Calculated properties

Crystal & Space group & System & Functional & Result \\
\hline
O6 Sn1 Y2 Zn1 & C2/m & at 2.5 GPa & DD-RSH-CAM & calculated energy band gap 5.6 eV \\
Fe3Pt2PdNi6 & Pmm2 & - & WC & net magnetic moment μ 1.2 μ_B/atom \\